DFT results

## Ru(0001) surface under thermal ALD of Ru with Ru(PF3)5 and 1,3-cyclohexadiene supplied in turn, doses: 10 Pa for 2 s then 100 Pa for 10 s, with 5 s purges, chd: 1,3-cyclohexadiene
a mean-field microkinetic model on optB88-vdW//rev-vdW-DF2 (worse than guessing on published processes) results
remark: this model missed its lab check; no growth of Ru, with solid C favoured; that may be false, as this functional puts deposition too far uphill
net Ru growth per cycle at 100 °C: 0.00 atoms/nm²
net Ru growth per cycle at 200 °C: 0.00 atoms/nm²
net Ru growth per cycle at 300 °C: 0.00 atoms/nm²
net Ru growth per cycle at 400 °C: 0.00 atoms/nm²